Task: estimate the HSE06 result for the (Sn_Hf + Sn_Hf) complex in monoclinic HfO₂ (-1 charge state, S = 1/2, symmetry close to C1) (remark: this charge is never the stable one).
Answer: sum of Hf atomic spin populations 0.07 electrons, sum of O atomic spin populations 0.51 electrons and sum of Sn atomic spin populations 0.42 electrons

Q: What does r2SCAN + T-matrix and Boltzmann transport give for the point defect Sn_C in β-SiC (charge state +2, 2 unpaired electrons, free-carrier scattering neglected, defect concentration 1 × 10²⁰ cm⁻³) (remark: this method missed its lab check on dopants that give free carriers; the defect's scattering is probably a little low; leaves out scattering by the defect's spin or reorientation; may not be converged in the phonon mesh; rough, as its electronic state depends on the k-points)?
A: The LTC at 300 K with the defect modelled solely by changes in interatomic force constants is 211 W/mK.

Task: estimate the PBEsol on HSE06 geometries result for the (Zr_Al + La_Al) complex in alpha-Al₂O₃ [R-3c, #167] (charge 0, spin 1/2, about C3 symmetry, nucleus: La with 9 O at 2.15 to 2.95 Å, part of the defect, 3.04 Å from the atom with the most spin) (remark: hardly checked against measurements for such a metal; the isotropic part lacks core polarization).
Answer: ¹³⁹La isotropic hyperfine coupling constant 7.59 MHz and anisotropic HF constant b of ¹³⁹La (defined by A∥ = a + 2b) 6.47 MHz

Q: What does PBEsol on r2SCAN geometries give for the point defect Pd_Pt in PtAl₂ [Fm-3m, #225] (Δμi ≤ 0 and vacancy E_f ≥ 0 as the only bounds on the rich limits, no limits from other compounds) (remark: not checked against measurements)?
A: The defect formation energy of dissolved Pd, Pt-rich chemical potentials, bulk Pd reference is 0.77 eV and the defect formation energy of dissolved Pd, Al-rich chemical potentials, bulk Pd reference is -1.83 eV.

Task: estimate the HSE06 on r2SCAN geometries result for an O atom (bonded to 3 Ga; 2.77 Å from the defect) at interstitial H (charge +1; as a hydroxyl; nearest metals Ga at 2.4 Å, Ga at 2.5 Å, Ga at 2.7 Å, Ga at 3.0 Å and Ga at 3.5 Å) in amorphous form of Ga₂O₃ (remark: such values missed their lab check; a learned potential made the glass; includes a lasting rearrangement of the glass).
Answer: ¹⁷O quadrupole coupling constant (C_Q) 4.80 MHz

Q: What does HSE06-D3(BJ) on r2SCAN+rVV10 geometries give for a bilayer of GaSe-type Ga2SSe (S-Ga-Ga-Se from the bottom) midway between AbbA BccB and AbbA CaaC stacking (sites lettered from the bottom, anions in capitals) (remark: not checked against measurements)?
A: The potential step ΔV (upper minus lower vacuum) is 428.3 mV.

Q: What does r2SCAN+rVV10 give for Mg-Hf codoped zincblende Al₀.₆₇Sc₀.₃₃N with 4.17% and 4.17% of the cations replaced, respectively (fully relaxed, single Al₂₈Sc₁₆Hf₂Mg₂N₄₈ SQS) (remark: the same calculation in HSE06 missed its lab check)?
A: The calculated electronic band gap (counting any defect levels) is 2.93 eV.

Q: What does ωB97M-V/SMD//B3LYP-D4 with no outer waters give for the aqueous-phase process [Bi(H₂O)₈]³⁺ + C₁₀H₁₂N₂O₈⁴⁻ → [Bi(C₁₀H₁₂N₂O₈)(H₂O)₂]⁻ + 6 H₂O (ligand, in any protonation state: ethylenediaminetetraacetate) (remark: this method missed its lab check; the method's mean absolute error on like measurements is 9.3 log units)?
A: The log10 of the association constant at 25 °C is 58.0 and the standard Gibbs free energy of reaction at 25 °C is -330.8 kJ mol⁻¹.

Task: estimate the PBEsol ΔSCF on r2SCAN+rVV10 geometries result for a C atom (in C2H2F3O2; bonded to H, 2 O and C) of reacted CF3COOH (turned into C2H2F3O2 (with H from the slab, on Si)) on H-terminated Si(111) (one H per top-layer Si atom) (adsorbed at a surface density of 0.87 × 10¹⁴ per cm²) (remark: not checked against measurements; other products may be lower).
Answer: C 1s BE shift (reference: C attached to C and 2 O in CF₃COOH vapor) -3.14 eV

Q: What does r2SCAN give for Ta at the Σ9 (114)[1-10] symmetric tilt grain boundary in bcc W (substituting for W 2.0 Å from the boundary plane, one solute atom per 0.85 nm²) (remark: this method missed its lab check)?
A: The segregation energy relative to a substitutional site in bulk W (negative = favorable segregation) is 0.16 eV.

Q: What does DD-PBE0 on HSE06 geometries give for the point defect Bi_Si in α-quartz SiO₂ (charge 0, spin 1/2, about C1 symmetry, nucleus: O with 1 Si at 1.62 Å and 1 Bi at 2.07 Å, 3.94 Å from the atom with the most spin)?
A: The isotropic hyperfine parameter a for ¹⁷O is -98.9 MHz, the ¹⁷O anisotropic hfi parameter (A∥ − a)/2 is -44.5 MHz, the ¹⁷O nuclear quadrupole coupling e²Qq/h is -6.04 MHz and the net unpaired spin inside the atomic Voronoi polyhedron is 0.250 electrons.

Task: estimate the r2SCAN with HSE06 band edges result for the point defect Au_Ta in ferroelectric LiTaO₃ [R3c, #161] (remark: a further charge may be stable).
Answer: q_min (lowest stable charge state) -4 e

Task: estimate the r2SCAN+rVV10 result for the reaction HBr(g) → Br(surface) + 1/2 H2(g) on rearranged form of bare C54-TiSi2(001), after adsorbing 11.5 Br per nm² (1.57 nm² cell) (remark: not checked against measurements; a rebuilt layer, which a real surface needn't reach).
Answer: coverage-averaged reaction energy, 0 → this coverage -1.32 eV

Q: What does DD-PBE0 on HSE06 geometries give for the (Vac_Al + Sc_Al) complex in wurtzite AlN (-2 charge state, S = 1/2, symmetry close to C1)?
A: The sum of Al atomic spin populations is 0.01 electrons, the sum of N atomic spin populations is 0.99 electrons and the sum of Sc atomic spin populations is 0.00 electrons.

Task: estimate the ωB97M-V//ωB97X-D3(BJ) result for the gas-phase ion-pair formation e⁻ + P(NEtMe)2(OH) → P(NEtMe)2⁺ + OH⁻ + e⁻ (remark: not checked against measurements).
Answer: minimum energy thermochemically required for the reaction at 0 K 7.77 eV

Task: estimate the result of a collision-limit estimate on ωB97M-V//PBE0-D3(BJ) with Lindemann falloff for the gas-phase reaction Al(CH3)Br2 → Al(CH3)Br + Br (remark: not checked against measurements).
Answer: log k upper limit (base 10, k in s⁻¹) at 300 °C and 100 Pa N₂ -21.8

Task: estimate the DD-r2SCAN + one-dimensional multiphonon theory with HSE06 coupling result for the point defect Cl_O in monoclinic ZrO₂ [P2₁/c, #14] (3-fold Zr-coordinated O site, mean distance 2.09 Å, total magnetic moment 1 μB for q = +2 and 0 μB for q = +1) (remark: one charge is never the lowest (negative U); the host also self-traps holes; from an extrapolated curve; such values missed their lab check badly, and real capture can be far faster).
Answer: hole-capture cross section of the +1 charge state at 300 K, direct multiphonon process 7.3e-17 cm²

Task: estimate the r2SCAN result for Ti-site Ru at the coherently matched interface of TiSi₂(001) (C54 structure) with SiO₂(0001) (α-quartz, O termination) (substituting on the most compressed Ti site, one solute atom per 0.59 nm², matched at 1:1 surface cells, rotated by 0.1°, SiO2 strained by -2.9% and -3.4%, with a the shortest axis and c the longest) (remark: not checked against measurements; an idealized interface, with no sites tried inside the SiO2).
Answer: solute segregation energy, referenced to a substitutional site in bulk TiSi₂ (negative values favour segregation) 1.77 eV

Task: estimate the r2SCAN result for Se on O's site in PbZrO3 [Pbam] (on the 4f site with 2 Zr neighbours at a mean 2.05 Å).
Answer: Q_Bader(Se), q = +6 1.37 e, Q_Bader(Se), q = 0 -1.09 e, Q_Bader(Se), q = -2 -1.07 e and Q_Bader(Se), q = -4 -1.07 e

Q: What does r2SCAN + transition-state theory give for oxygen interstitial defect in a-In-Zn-O, In/Zn = 1/2 (averaged across sites) (remark: a learned potential made the glass; not checked against measurements; it may sooner change its charge at most sites; a lower hop is often missed)?
A: The log₁₀(k/s⁻¹) for lowest-barrier transfer of the O–O bond to a new O pair, q = 0, 100 °C is -0.3, the log₁₀(k/s⁻¹) for lowest-barrier transfer of the O–O bond to a new O pair, q = 0, 250 °C is 3.6 and the log₁₀(k/s⁻¹) for lowest-barrier transfer of the O–O bond to a new O pair, q = 0, 400 °C is 5.8.

Task: estimate the HSE06 result for Pt adatom on a freestanding 1T-phase HfSe₂ monolayer (remark: such sites, shapes and spins missed their lab check).
Answer: vertical distance of Pt above the outermost atomic plane, charge +1 0.36 Å, Bader partial charge on the Pt atom, cell charge +1 -0.45 e, total spin magnetisation (q = 0) 0.0 μ_B, nearest-neighbour Pt–Se distance in charge state 0 2.44 Å, vertical distance of Pt above the outermost atomic plane, charge 0 0.37 Å and Bader partial charge on the Pt atom, cell charge 0 -0.49 e

Task: estimate the rev-vdW-DF2//r2SCAN+rVV10 result for the etch step *OH + *OH → *O + H2O(g) (H2O forming from OH and a neighbouring OH; once the site has reacted with 2 HBr) on clean (110) surface of IrO₂ (A = 1.20 nm² per surface cell) (remark: not checked against measurements; a better way to the gas may need less; a structure isn't fully relaxed; its electronic state is in doubt; the initial surface may have a lower form).
Answer: Ea,overall (largest rise from any state to a later one, incl. desorption) 3.24 eV

Task: estimate the r2SCAN result for an O atom (bonded to 1 In and 2 Ga at 1.93 to 2.04 Å) in amorphous InGaO_x (In/Ga = 3/1) (defect-free, melt-quenched sample 5) (remark: such values missed their lab check; a learned potential made the glass).
Answer: ¹⁷O quadrupole coupling constant (C_Q) 5.14 MHz and quadrupolar asymmetry parameter ηQ 0.31

Task: estimate the r2SCAN result for the fcc Ag Σ9 (221)/[1-10] symmetric tilt GB with Ga substituted for Ag (1 Ga atom per 0.51 nm² of GB, loaded normal to the GB at 0 K, lateral dimensions fixed, 80-site bicrystal, minimum width 5.8 Å, GB spacing 14 Å, strain relative to the clean bicrystal length, tension positive).
Answer: normal stress σ at a strain of 0% 0.9 GPa, normal stress σ at a strain of 3% 3.8 GPa, normal stress σ at a strain of 6% 5.9 GPa and normal stress σ at a strain of 9% 7.4 GPa

Task: estimate the HSE06 result for the point defect Au_Zn in cubic ZnS.
Answer: nearest-neighbour Au–S distance, charge state +1 2.37 Å, Au dopant offset from the lattice site at q = +1 0.24 Å, nearest-neighbour Au–S distance, charge state 0 2.43 Å, Au dopant offset from the lattice site at q = 0 0.08 Å, nearest-neighbour Au–S distance, charge state -1 2.37 Å and Au dopant offset from the lattice site at q = -1 0.40 Å

Task: estimate the LAK on r2SCAN geometries result for an O atom (bonded to 1 In and 2 Ga; 3.99 Å from the defect) at interstitial H (charge -1; as a hydroxyl; nearest metals Ga at 2.1 Å, Ga at 2.3 Å, In at 2.4 Å, Zn at 2.7 Å and Zn at 3.2 Å) in a-In–Ga–Zn–O with cation ratio In:Ga:Zn = 2:3:1 (remark: such values missed their lab check; a learned potential made the glass; the structure isn't a minimum in HSE06; metals trap two of the electrons, and in HSE06 such forms are almost never as stable as charge +1).
Answer: ¹⁷O quadrupole coupling constant (C_Q) 3.70 MHz

Task: estimate the ωB97M-V/SMD//B3LYP-D4 with no outer waters result for the formation of [MoO(C₂O₄)(OH)(H₂O)₂] and H₂O from [MoO(OH)₃(H₂O)] and C₂H₂O₄ in aqueous solution (ligand, in any protonation state: oxalate) (remark: not checked against measurements, and ωB97M-V/SMD's mean absolute error on binding constants is 9.3 log units).
Answer: log K at 25 °C 8.4 and standard Gibbs free energy of reaction at 25 °C -47.9 kJ mol⁻¹

Q: What does G0W0@ωB97X-D3(BJ)//ωB97X-D3(BJ) give for gaseous MnO2F (name: fluorodioxomanganese) (remark: not checked against measurements; a ground state's spin is unsure)?
A: The IE of occupied level 13, numbered from the top with degenerate levels merged is 16.3 eV, the IE of occupied level 14, numbered from the top with degenerate levels merged is 16.5 eV, the IE of occupied level 15, numbered from the top with degenerate levels merged is 16.9 eV, the IE of occupied level 16, numbered from the top with degenerate levels merged is 29.7 eV, the IE of occupied level 17, numbered from the top with degenerate levels merged is 30.4 eV and the IE of occupied level 18, numbered from the top with degenerate levels merged is 36.2 eV.

Q: What does r2SCAN give for Ca and Ti co-doped wurtzite AlN (8.33% and 8.33% of cation sites, respectively) ((0001) layer under equibiaxial strain of -3%, one Al₄₀Ca₄Ti₄N₄₈ special quasi-random cell, domain-wall-free polarity inversion through the h-BN-like layered structure) (remark: the same calculation in r2SCAN+rVV10 missed its lab check; real films switch at far lower fields)?
A: The forward intrinsic coercive field (maximum-slope estimate from the switching path) is 48.2 MV/cm and the theoretical intrinsic coercivity from the steepest slope of the polarization-reversal path, backward is 45.4 MV/cm.

Task: estimate the RPBE//rev-vdW-DF2 result for the reaction Si3H8* → SiH3SiH2* + SiH3* on Si-terminated tetragonal WSi2(112) precovered with 4.8 CH3 per nm² (1.24 nm² cell) (remark: the barrier may be too high, as the path starts above the reactants' lowest state; the layer rearranges into a higher form than its reference, and a lower one may exist; DFT didn't follow the whole path; the reactant is unbound in this method, so this means little).
Answer: barrier height from the adsorbed reactant to the transition state 2.62 eV

Task: estimate the r2SCAN result for P_Si–H near the SiO₂-on-Si(001) interface, model 3 (depth in Si = 7.7 Å, relative to interface 1) (remark: one site in one model; one charge is only metastable; the passivant doesn't stay bonded at the defect; the same calculation in HSE06 missed its lab check).
Answer: ε(+1/0) − E_VBM, Si -0.01 eV

Task: estimate the harmonic transition-state theory on rev-vdW-DF2 result for the reaction SiCl4* → SiCl3* + Cl* on Co/Si-terminated CoSi(100) precovered with 3.4 PF3 per nm² (1.17 nm² cell) (remark: this method missed its lab check on clean surfaces' barriers; any barrier to entering the layer is left out; DFT didn't follow the whole path; may be too fast, as any rise to the separated fragments isn't counted).
Answer: log10(sr) at 300 °C, with sr the reactive sticking coefficient without blocking by the layer -2.7